Simulation summary

According to DFT (PBEsol), Ag2MnSiSe4 (I-4, no. 82) (using the Na2MnSiSe4 cell parameters) (remark: doubtful: it relaxed to a cell whose proportions differ from the given one's by over 8%) has a magnetic moment per atom of 0.00 Bohr magnetons per atom.
At the MGGAC level, CrPt6Cu (Fm-3m, no. 225) (external pressure of 6 GPa) shows a magnetic moment per atom of 0.42 Bohr magnetons per atom.
According to optPBE-vdW, Rh5Ni (P-3m1) has a magnetic moment per atom of 0.12 Bohr magnetons per atom.
According to hybrid DFT (HSE06), MnFe3Co3Pt (P4mm, no. 99) (remark: not the ground state; doubtful: it relaxed to a cell whose proportions differ from the given one's by over 8%) has a magnetic moment per atom of 2.48 Bohr magnetons per atom.
At the DFT (PBEsol) level, MnFe8Ni3 (Pmmm, no. 47) shows a magnetic moment per atom of 2.09 Bohr magnetons per atom.
At the HSEsol level, Cs2CrClBr5 (I4mm, no. 107) (ferromagnetically ordered) shows a magnetic moment per atom of 0.22 Bohr magnetons per atom.
At the DFT (r2SCAN) level, Ce2FeO4 (I4/mmm) shows a magnetic moment per atom of 0.78 Bohr magnetons per atom.
According to r2SCAN-L, molybdenum dioxide (MoO2) (Pa-3, no. 205) has a magnetic moment per atom of 0.67 Bohr magnetons per atom.
According to hybrid DFT (HSE06), half-Heusler TbNiBi has a magnetic moment per atom of 2.00 Bohr magnetons per atom.
According to BEEF-vdW, Co3Ga2SnGe (C2/c, no. 15) (ferromagnetically ordered) has a magnetic moment per atom of 0.15 Bohr magnetons per atom.
According to DFT (PBEsol), FePd4Ni4 (C2/m, no. 12) (-2% biaxial strain parallel to (100)) has a magnetic moment per atom of 0.76 Bohr magnetons per atom.
According to PBEsol+SOC, Co2NiGa (P4/mmm, no. 123) has a magnetic moment per atom of 0.75 Bohr magnetons per atom.
According to HSE06+D3(BJ), VSn2S2Te2Se2 (C2/m) has a magnetic moment per atom of 0.20 Bohr magnetons per atom.
At the DFT (r2SCAN) level, Fe2Ga2O5 (P-3m1, no. 164) (ferromagnetically ordered) shows a magnetic moment per atom of 0.91 Bohr magnetons per atom.
According to DFT (r2SCAN), CaCrIrGe2 (I-4m2) has a magnetic moment per atom of 0.58 Bohr magnetons per atom.
According to DFT (PBEsol), Fe2PtPdNi4 (P4/mmm, no. 123) has a magnetic moment per atom of 1.17 Bohr magnetons per atom.